DFT results

At the r²SCAN level, TiOsP (space group P-62m) (r2SCAN structure) shows a ballistic conductance per unit area across the (0001) plane of 0.736 ×10¹⁵ S/m², a ballistic conductance per unit area across the (10-10) plane of 0.326 ×10¹⁵ S/m², a ballistic conductance per unit area across the (11-20) plane of 0.321 ×10¹⁵ S/m² and a ballistic conductance per unit area across the (10-11) plane of 0.638 ×10¹⁵ S/m². According to LAK, Zr2Au (space group I4/mmm, tetragonal) (r2SCAN-optimized geometry) (remark: the lattice has imaginary phonons at 295 K in one or more functionals) has a ballistic conductance per unit area across the (001) plane of 0.329 ×10¹⁵ S/m², a ballistic conductance per unit area across the (100) plane of 0.383 ×10¹⁵ S/m², a ballistic conductance per unit area across the (110) plane of 0.377 ×10¹⁵ S/m², a ballistic conductance per unit area across the (101) plane of 0.378 ×10¹⁵ S/m² and a ballistic conductance per unit area across the (111) plane of 0.376 ×10¹⁵ S/m². According to PBEsol, CrB-type YSi (remark: not checked against measurements) has a ballistic conductance per unit area across the (111) plane of 0.538 ×10¹⁵ S/m² and a ballistic conductance per area, mean over all planes of 0.441 ×10¹⁵ S/m². According to r²SCAN + spin-orbit coupling, SrMg (space group Pm-3m, cubic) (r2SCAN-optimized geometry) has a ballistic conductance per unit area across the (001) plane of 0.470 ×10¹⁵ S/m², a ballistic conductance per unit area across the (110) plane of 0.535 ×10¹⁵ S/m² and a ballistic conductance per unit area across the (111) plane of 0.567 ×10¹⁵ S/m². At the r²SCAN + spin-orbit coupling level, Mg5Hg3 (space group P63/mcm) (r2SCAN structure) shows a ballistic conductance per unit area across the (0001) plane of 0.417 ×10¹⁵ S/m², a ballistic conductance per unit area across the (10-10) plane of 0.364 ×10¹⁵ S/m², a ballistic conductance per unit area across the (11-20) plane of 0.362 ×10¹⁵ S/m² and a ballistic conductance per unit area across the (10-11) plane of 0.410 ×10¹⁵ S/m². At the HSE06 level, CsCl-type ScRh (r2SCAN-optimized geometry) shows a ballistic conductance per unit area across the (001) plane of 0.368 ×10¹⁵ S/m², a ballistic conductance per unit area across the (110) plane of 0.368 ×10¹⁵ S/m² and a ballistic conductance per unit area across the (111) plane of 0.365 ×10¹⁵ S/m². According to r²SCAN + spin-orbit coupling, B2 HfRu (space group Pm-3m) (r2SCAN structure) has a ballistic conductance per unit area across the (001) plane of 0.317 ×10¹⁵ S/m², a ballistic conductance per unit area across the (110) plane of 0.312 ×10¹⁵ S/m² and a ballistic conductance per unit area across the (111) plane of 0.309 ×10¹⁵ S/m². At the LAK level, LaCuGe2 (space group Cmcm, orthorhombic) (r2SCAN-optimized geometry with lattice parameters c < a < b) shows a ballistic conductance per unit area across the (001) plane of 0.315 ×10¹⁵ S/m², a ballistic conductance per unit area across the (100) plane of 0.342 ×10¹⁵ S/m², a ballistic conductance per unit area across the (010) plane of 0.201 ×10¹⁵ S/m², a ballistic conductance per unit area across the (110) plane of 0.339 ×10¹⁵ S/m², a ballistic conductance per unit area across the (101) plane of 0.306 ×10¹⁵ S/m² and a ballistic conductance per unit area across the (011) plane of 0.314 ×10¹⁵ S/m². At the PBEsol level, Be4B (space group P4/nmm, tetragonal) (r2SCAN-optimized geometry) shows a ballistic conductance per unit area across the (001) plane of 0.303 ×10¹⁵ S/m², a ballistic conductance per unit area across the (100) plane of 0.598 ×10¹⁵ S/m², a ballistic conductance per unit area across the (110) plane of 0.597 ×10¹⁵ S/m², a ballistic conductance per unit area across the (101) plane of 0.575 ×10¹⁵ S/m² and a ballistic conductance per unit area across the (111) plane of 0.577 ×10¹⁵ S/m². According to r²SCAN + spin-orbit coupling, LaTe2 (space group Pma2, orthorhombic) (at the r2SCAN equilibrium geometry, lattice constants ordered b < a < c) (remark: without dispersion, so weakly bound layers or chains may lie too far apart; its Fermi surface is small, so slight doping could change this greatly) has a ballistic conductance per unit area across the (111) plane of 0.0169 ×10¹⁵ S/m². At the HSE06 level, LaAl4 (space group I4/mmm) (r2SCAN structure) shows a ballistic conductance per unit area across the (001) plane of 0.646 ×10¹⁵ S/m², a ballistic conductance per unit area across the (100) plane of 0.518 ×10¹⁵ S/m², a ballistic conductance per unit area across the (110) plane of 0.524 ×10¹⁵ S/m², a ballistic conductance per unit area across the (101) plane of 0.531 ×10¹⁵ S/m² and a ballistic conductance per unit area across the (111) plane of 0.530 ×10¹⁵ S/m². According to PBEsol, polarite (Pd2PbBi) (at the r2SCAN equilibrium geometry, lattice constants ordered b < a < c) has a ballistic conductance per unit area across the (111) plane of 0.395 ×10¹⁵ S/m².